Computed values

Within PET-MAD-S 1.6+D3(BJ) (machine-learned potential), an atomically thin sheet of zinc telluride (R-3m) (3 layers) is found to have a cleavage energy of 0.32 J/m².
Within LDA, a sheet of SnMoSe3Te (Pm) (1 layer) is found to have a cleavage energy of 0.36 J/m².
A sheet of ScOCl (Pmmn) (2 layers) was studied in r2SCAN+D3(BJ), where its cleavage energy equals 0.23 J/m².
An atomically thin sheet of Cr2NbSe6 (C2/m) (2 layers) was studied in rVV10, where its cleavage energy equals 0.53 J/m².
Within r2SCAN+D3(BJ), a sheet of Ta2WMo2S10 (Cm) (1 layer) is found to have a cleavage energy of 0.48 J/m².
An atomically thin sheet of Cl2NbSe2 (P-1) (1 layer) was studied in HSE06+D3, where its cleavage energy equals 0.20 J/m².
Within HSE06+D3, an atomically thin sheet of Br6InRh (C2) (2 layers) is found to have a cleavage energy of 0.15 J/m².
A sheet of PtSnNb2S8 (Pm) (2 layers) was studied in r2SCAN+rVV10, where its cleavage energy equals 0.36 J/m².